Simulation summary

Te₃Se₄ in C2/m, neutral Te vacancy defect (site 2 of 2), 35-atom simulation cell by r2SCAN+D3(BJ)-ATM (remark: doubtful: the k-points may have missed a band edge, or a crossing of bands) => calculated energy gap between occupied and unoccupied states 0.105 eV
HfPdSi in Pnma, Ni-for-Pd substitution, 12.5% Ni doping by rev-vdW-DF2 => calculated energy gap between occupied and unoccupied states 0.000 eV
MgBi₂O₆ in P4₂/mnm, Ir-for-Bi substitution, substituted fraction x = 1/8 by vdW-DF2 (remark: doubtful: the moment doesn't fit the electron count, so bands are partly filled on this k-mesh) => calculated energy gap between occupied and unoccupied states 0.000 eV
rock-salt CdS, Cr-for-Cd substitution, substituted fraction x = 1/27 by DFT-PBEsol (remark: doubtful: the moment doesn't fit the electron count, so bands are partly filled on this k-mesh) => calculated energy gap between occupied and unoccupied states 0.000 eV
BaNiO3 in P63mc, Co substituting for Ni, 1 in 6 by DFT-HSE06 => calculated energy gap between occupied and unoccupied states 2.503 eV, total magnetic moment per cell 1 μB, max. atomic spin moment m_s 0.967 μB
In5Ga3As8 in Pm, Te substituting for As (site 4 of 8), 1 in 16 by DFT-r2SCAN => calculated energy gap between occupied and unoccupied states 0.000 eV
VOF₂ in Pnn2, Mn-for-vanadium substitution, substituted fraction x = 1/8 by HSEsol => calculated energy gap between occupied and unoccupied states 0.644 eV, total magnetic moment per cell 10 μB, max. atomic spin moment m_s 3.478 μB
Ge₇S₃SeTe₃ in P1, Sn-for-Ge substitution (site 3 of 7), substituted fraction x = 1/14 by DFT-HSE06 => calculated energy gap between occupied and unoccupied states 0.166 eV
HCrO₂ in Pc, Mn-for-Cr substitution, substituted fraction x = 1/12 by DFT-HSE06 => calculated energy gap between occupied and unoccupied states 2.596 eV, total magnetic moment per cell 1 μB, max. atomic spin moment m_s 3.467 μB
La₂Se₃ in P2₁/m, neutral Se vacancy defect (6-fold site), 30-atom simulation cell by r2SCAN+D3(BJ) => calculated energy gap between occupied and unoccupied states 0.000 eV
Na₃AsSe₃ in R3c, Sn-for-As substitution, substituted fraction x = 1/4 by PBE0 => calculated energy gap between occupied and unoccupied states 1.638 eV, total magnetic moment per cell 1 μB, max. atomic spin moment m_s 0.281 μB
Sn3Ge2Si2 in P1, neutral Ge-on-Sn antisite (next to 3 Ge and 1 Sn), 28-atom cell by DFT-HSE06 => calculated energy gap between occupied and unoccupied states 0.158 eV
CsGdS2 in P63/mmc, neutral Cs vacancy, 32-atom cell by DFT-HSE06 => calculated energy gap between occupied and unoccupied states 0.000 eV, total magnetic moment per cell 55 μB, max. atomic spin moment m_s 6.865 μB
Na₃PuO₄ in Fmmm, neutral Na interstitial, 32-atom simulation cell by DFT-PBEsol => calculated energy gap between occupied and unoccupied states 0.000 eV
In₅AlAs₂Sb₄ in P1, Te-for-Sb substitution (site 2 of 4), substituted fraction x = 1/12 by DFT-r2SCAN => calculated energy gap between occupied and unoccupied states 0.000 eV
SiO₂ in P2₁2₁2₁, Fe-for-Si substitution (site 2 of 2), substituted fraction x = 1/8 by DFT-HSE06 => calculated energy gap between occupied and unoccupied states 2.251 eV, total magnetic moment per cell 4 μB, max. atomic spin moment m_s 3.216 μB
ScZn₂BiO₆ in R3, neutral O vacancy defect (site 2 of 2), 40-atom simulation cell by r2SCAN+rVV10 => calculated energy gap between occupied and unoccupied states 0.935 eV
YbMnSb₂ in P4/nmm, neutral Sb vacancy defect (8-fold site), 32-atom simulation cell by DFT-HSE06 (remark: 4f levels left out) => calculated energy gap between occupied and unoccupied states 0.000 eV
kesterite Cu₂ZnSnSe₄ in I4̄, Au-for-Sn substitution, substituted fraction x = 1/5 by r2SCAN+rVV10 => calculated energy gap between occupied and unoccupied states 0.000 eV
Cu2ZnSnS4 in I-42m by BLYP => calculated energy gap between occupied and unoccupied states 0.085 eV
ordered In₀.₂Ga₀.₈As₀.₂Sb₀.₈ in Cm, neutral As-on-Sb antisite defect (site 3 of 4), 30-atom simulation cell by DFT (LDA) (remark: doubtful: the k-points may have missed a band edge, or a crossing of bands) => calculated energy gap between occupied and unoccupied states 0.102 eV
Pb₂CdSnTe₄ in R3m, neutral Cd-on-Te antisite defect (next to 3 Cd and 3 Pb), 32-atom simulation cell by r2SCAN+rVV10 => calculated energy gap between occupied and unoccupied states 0.000 eV
SrMnBi₂ in C2 by HISS (remark: doubtful) => calculated energy gap between occupied and unoccupied states 0.166 eV
Cd₂Zn₅S₇ in Cm, Sb-for-Cd substitution (site 1 of 2), substituted fraction x = 1/4 by DFT-HSE06 => calculated energy gap between occupied and unoccupied states 1.199 eV, total magnetic moment per cell 1 μB, max. atomic spin moment m_s 0.333 μB
TiS₂ in I4₁/amd, Mn-for-Ti substitution, substituted fraction x = 1/8 by DFT-r2SCAN (remark: doubtful: the moment doesn't fit the electron count, so bands are partly filled on this k-mesh) => calculated energy gap between occupied and unoccupied states 0.000 eV
Ba₂AgO₆I in R3̄ by DFT-PBEsol => calculated energy gap between occupied and unoccupied states 0.331 eV
AgIn3P2Te2 in P-4m2, Ge substituting for P, 12.5% Ge by DFT-HSE06 => calculated energy gap between occupied and unoccupied states 0.000 eV
Ag₅PO₄Te in P4/nmm, Sb-for-Te substitution, substituted fraction x = 1/4 by DFT-PBEsol => calculated energy gap between occupied and unoccupied states 0.000 eV
GeS₂ in Pc, Ir-for-Ge substitution (site 5 of 6), substituted fraction x = 1/12 by DFT-HSE06 => calculated energy gap between occupied and unoccupied states 1.270 eV, total magnetic moment per cell 1 μB, max. atomic spin moment m_s 0.416 μB
ordered InP₀.₄As₀.₂Sb₀.₄ in Cm, neutral In-on-P antisite defect, 30-atom simulation cell by DFT-PBEsol => calculated energy gap between occupied and unoccupied states 0.000 eV
tetragonal perovskite PbTiO₃, Ir-for-Pb substitution, substituted fraction x = 1/8 by r2SCAN+rVV10 (remark: doubtful: the run may have ended in a false, metastable or unconverged electronic or spin state) => calculated energy gap between occupied and unoccupied states 0.000 eV
NaBiHf2O6 in R3, neutral O vacancy (2-fold site), 40-atom cell by DFT-PBEsol => calculated energy gap between occupied and unoccupied states 1.184 eV